Simulation summary

At the r2SCAN+rVV10 level, amorphous SiO2 bearing 4.1 OH per nm², with adsorbed GaCl3 (non-dissociative adsorption, θ = 0.69 nm⁻²) (remark: one small patch, and a learned potential made the glass; the surface is metastable, as it has a lower form) shows a Bader net charge on the adsorbed molecule or its fragments of -0.07 e and a ΔE_vac on adsorption of 0.68 eV.

At the r2SCAN+rVV10 level, CF2 adsorbed on bare W(110) (coverage 0.88 per nm², intact) (remark: at best metastable, as a reacted form is lower in r2SCAN+rVV10) shows a Bader net charge on the adsorbed molecule or its fragments of -0.93 e and an adsorption-induced work function change of -0.02 eV.

According to rev-vdW-DF2, CH3CH on the (111) surface of molybdenum has a net adsorbate charge (Bader partitioning of the electron density) of -0.75 e, a work function change upon adsorption at one adsorbate per 1.2 nm² of -0.13 eV and a highest harmonic vibrational frequency of the adsorbate of 2934 cm-1.

At the r2SCAN+rVV10 level, atomic N adsorbed on Ru(0001), with a quarter layer of O in hcp hollows (2×2) (adsorbate density 0.99 nm^-2) shows a Bader net charge on the adsorbed molecule or its fragments of -0.83 e, an adsorption-induced work function change of 0.19 eV and an absolute value of the Hirshfeld magnetic moment on the adsorbate of 0.00 Bohr magnetons.